iron aluminum indium silicide Fe<sub>3</sub>AlInSi<sub>3</sub> (P-1, No. 2), ε<sub>biax</sub> = +2% in the (001) plane, all other strains zero; evGW0@r2SCAN (remark: doubtful); calculated energy band gap 0.8 eV